transition-state theory on rev-vdW-DF2//r2SCAN+rVV10 (no better than guessing on published processes) run on amorphous WO3 (a proxy for native W oxide) versus amorphous SiO2 at OH surface densities of 4.1 and 4.1 nm⁻² respectively, initial uptake of tricarbonyl(trimethylenemethane)ruthenium after the inhibitor (dimethylamino)trimethylsilane (100 Pa; a layer with a one-molecule gap in each cell wherever it stays), precursor supplied at 10 Pa (remark: this method missed its lab check on sticking probabilities; first steps on ideal surfaces, not a film's selectivity; one patch of a glass that a learned potential made; the reference surface relaxed to a lower form; the slab has a lower form; this approach missed its lab check on selectivity; uptake on SiO2 is rough; uptake on oxidised W is rough) finished: log₁₀(r(oxidised W)/r(SiO2)), T = 150 °C = 2.4